DFT results

## (1 0 0) tetragonal intermetallic Mg₄PtCu surface in I422, No. 97, 9.6 Å film
r2SCAN meta-GGA results
surface energy: 1.24 J/m2

## PbO in P63mc, sheet, 1 layer
HISS results
electron affinity (EA): 1.85 eV

## ScCuB in Cmcm, neutral B vacancy, 30-atom cell
r2SCAN meta-GGA results
mean density of states in a window of roughly ±0.4 eV centred on E_F: 0.376 states/eV per atom

## SnGe3 in I-42d, In substituting for Sn, 1 in 8
HSE06 hybrid DFT results
energy of substitution: 0.50 eV

## VNbO4 in Pmma, Hf substituting for V, 1 in 4
r2SCAN meta-GGA results
remark: doubtful
energy of substitution: -2.15 eV

## monoclinic W₆S₈TeSe₃ in Cm, No. 8
rev-vdW-DF2 results
average volume per atom: 19.8 Å3/atom

## orthorhombic MoSTe in Pnma, No. 62, nitrogen on the sulfur site (NS), 1 in 8
r²SCAN+D3(BJ) results
energy of substitution: 1.69 eV

## Pb6S2Se3Te in P-1
DFT (PBEsol) results
computed highest occupied to lowest unoccupied eigenvalue gap: 0.134 eV
computed maximum bandgap in the neighbourhood of the Fermi energy: 0.236 eV

## michenerite (PdBiTe), neutral tellurium vacancy (VTe), 24-atom cell
HSE06 hybrid DFT results
mean density of states in a window of roughly ±0.4 eV centred on E_F: 0.383 states/eV per atom

## hexagonal Cr₂N, tungsten on the chromium site (WCr), 1 in 18
vdW-DF-cx results
remark: doubtful: it includes the strain energy of another functional's geometry
energy of substitution: 0.72 eV

## orthorhombic intermetallic Ba₄Au₃Al in Pmm2, No. 25, neutral barium vacancy (VBa) (site 4 of 4), 32-atom cell
DFT (PBEsol) results
mean density of states in a window of roughly ±0.4 eV centred on E_F: 0.742 states/eV per atom

## Hf2Ge in I4/mcm, (101) surface, 4.1 Å film
HSE06 hybrid DFT results
electron work function: 3.71 eV

## orthorhombic nickel vanadium sulfide Ni₂VS₄ in Imma, No. 74
v2-sregTM results
mean density of states in a window of roughly ±0.4 eV centred on E_F: 0.483 states/eV per atom
DOS spin polarization near E_F: 30.52 %
maximum local spin moment: 1.171 μB

## (1 0 1) tetragonal intermetallic Zr₂TiGa₂ surface in P4/mbm, No. 127, 5.0 Å film
r2SCAN meta-GGA results
mean density of states in a window of roughly ±0.2 eV centred on E_F: 0.706 states/eV per atom
DOS spin polarization near E_F: 2.35 %
maximum local spin moment: 1.040 μB

## tetragonal intermetallic HfZrMoRh in P4mm, No. 99, neutral hafnium vacancy (VHf), 32-atom cell
HSE06 hybrid DFT results
mean density of states in a window of roughly ±0.4 eV centred on E_F: 0.571 states/eV per atom

## BaY2O4 in Cmcm, neutral H interstitial, 28-atom cell, from the pure elements
r²SCAN+D3(BJ) results
defect formation enthalpy ΔH_f: 2.53 eV